Calculated properties

W3Ta (No. 223) | GGA-PBEsol (remark: without LO-TO splitting) | maximum zone-center phonon frequency (no LO-TO splitting) 231 cm-1
GaIn2AlN4 (No. 65) | r²SCAN (remark: without LO-TO splitting) | maximum zone-center phonon frequency (no LO-TO splitting) 649 cm-1
Ag2Ga2SeSTe2 (No. 1) | GGA-PBEsol (remark: without LO-TO splitting) | maximum zone-center phonon frequency (no LO-TO splitting) 314 cm-1
Ti (No. 191), -1.5% uniaxial strain along [0001] | GGA-PBEsol (remark: without LO-TO splitting) | maximum zone-center phonon frequency (no LO-TO splitting) 227 cm-1